Computed values

At the rev-vdW-DF2 level, the band of the Hf-N stretch of N bonded to two C and Hf (mixed with the rock of CH3 bonded to C; skeletal bend at N bonded to two C and Hf; the highest in wavenumber of 3 such; one mode per cell) at the reacting site after the step O-H* + Hf(NEtMe)4 → O-Hf(NEtMe)3* + HNEtMe on hydroxylated α-cristobalite SiO$_2$(101) (single silanols, 4.9 OH/nm²) (1.6 nm² cell) (remark: such values missed their lab check in r2SCAN+rVV10; the product may have lower forms) shows an ω$_{harm}$ of 562 cm-1. At the RPBE at r²SCAN's lattice level, a complex of substitutional boron and substitutional platinum in diamond cubic elemental silicon (charge -1, Cs symmetry, local vibrational mode: the highest of 3, mainly a stretch of Si-B) shows a harmonic mode frequency ω (64-site supercell, Brillouin zone sampled at one point) of 712 cm-1.